First-principles data

crystal	space group	functional	volume [Å³ per atom]
PbSiGe2	C2/m	vdW-DF3-opt1	25.9